DFT results

compound; symmetry; case; theory; remark; result; measured
barium nickel arsenide (BaNi2As2); C2/m; (001) surface plane, 7.8 Å film; MACE-MPA-0 (machine-learned potential); -; surface energy 0.6 J/m2; -
AlIn3N2P2; Cm; -; DFT-r2SCAN; doubtful: it includes the strain energy of another functional's geometry; energy of mixing from In2NP and Al2NP in the Pmc21 structure 43.94 meV/atom; -
tungsten molybdenum silicide (W2MoSi6); Fmmm; (110) surface plane, 7.9 Å film; DFT-PBE; -; surface energy 2.4 J/m2; -
ordered In0.2Al0.8Sb; Cm; S dopant on a Sb site (S_Sb) (site 5 of 5), 1 in 15; WC; doubtful; "net spin moment of the cell 0.055 μB; largest spin moment on one atom 0.006 μB"; -
Al2NP; P3m1; (11-20) surface plane, 8.6 Å film; rSCAN; -; electron affinity 3.8 eV; -
lithium copper oxide (Li2CuO2); Immm; (010) surface plane, 5.4 Å film; CHGNet 0.3.0 (machine-learned potential); -; surface energy 0.5 J/m2; -
ordered Si1.5Ge0.5C; I-4m2; As dopant on a Ge site (As_Ge), 1 in 5; DFT (LDA); -; substitution energy 0.1 eV; -
Fe; -; (111)-oriented film, about 7 Å thick, with Ru for the outermost Fe; LDA (VWN); -; "density of states within about 0.2 eV of the Fermi level 1.496 states/eV per atom; spin polarisation near the Fermi level 23.88 %; largest spin moment on one atom 2.360 μB"; -
4H-NbSe2; -; -; GFN1-xTB (tight binding); doubtful: it relaxed to a cell whose proportions differ from the given one's by over 8%; density of states within about 0.4 eV of the Fermi level 1.054 states/eV per atom; -
ordered PbS0.5Se0.5; P4/mmm; neutral antisite Se on the Pb sublattice (Se_Pb) (next to 2 S and 4 Se), 32-atom cell; DFT-PBEsol; -; "mean outward shift of the defect site's first shell of neighbours -0.036 Å; largest shift of a host atom 0.293 Å"; -
NaBi; P4/mmm; (110) surface, 4.8 Å film; DFT-r2SCAN; -; computed band gap 0.0 eV; bulk NaBi (L1_0, P4/mmm): band gap 0 eV (a metal, no gap)
SrYTiB2O7; R3; -; DFT-PBEsol; -; "density 2.958 g/cm³; mean distance to the nearest neighbour 1.603 Å; lattice constant a 5.146 Å; lattice constant c 26.29 Å; mean distance from Ti to its 4 nearest neighbours 1.912 Å; mean distance from Y to its 4 nearest neighbours 2.138 Å"; -
SbI3F8; P-1; -; r²SCAN+D3(BJ)-ATM; -; formation energy -1.8 eV/atom; -
ordered Mg0.25Zn0.75O; R-3m; (11-20) surface plane, 7.6 Å film; PBE+D3; -; ionization potential 4.9 eV; -
TaZrCu intermetallic; I4mm; (100) surface plane, 8.6 Å film; PET-MAD-S 1.6 (machine-learned potential); -; surface energy 2.2 J/m2; -
CrFeNi4S8; F-43m; -; DFT-PBE; -; computed band gap 0.0 eV; -
Cd5STe4; R3m; (11-20) surface, 4.5 Å film; DFT-PBEsol; -; "mean distance to the nearest neighbour 2.660 Å; distance between the film's outermost nuclei 2.945 Å; shortest distance between two atoms 2.453 Å"; -
ordered In0.5Ga0.5S0.5Se0.5; R3m; -; SevenNet-0+D3(BJ) (machine-learned potential); without LO-TO splitting; highest zone-center phonon 275 cm-1; -
platinum nickel silicide (PtNiSi2); Pmn21; (100) surface plane, 3.5 Å film; DFT (LDA); -; "mean distance to the nearest neighbour 2.339 Å; distance between the film's outermost nuclei 2.563 Å; shortest distance between two atoms 2.339 Å"; -
CsRbFCl; P4mm; neutral missing F atom (V_F), 32-atom cell; DFT-r2SCAN; -; "computed widest gap near the Fermi level 4.895 eV; computed gap between filled and empty levels 0.000 eV"; -
gallium aluminum phosphide (Ga2AlP3); I-4m2; (100) surface plane, 7.7 Å film; DFT-PBEsol; -; computed smallest direct gap 1.711 eV; -
Cu3Al; Pmmn; -; EAM (force field); doubtful: it relaxed to a cell whose proportions differ from the given one's by over 8%; volume 13 Å³/atom; -
ordered In0.4Ga0.4Al0.2As; Cm; -; SevenNet-l3i5 (machine-learned potential); -; elastic Debye temperature 262.1 K; -
Th2S3-type Ti2O3; -; (100) surface plane, 15.8 Å film; DFT-PBE; -; "mean distance to the nearest neighbour 2.013 Å; distance between the film's outermost nuclei 16.21 Å; shortest distance between two atoms 1.852 Å"; -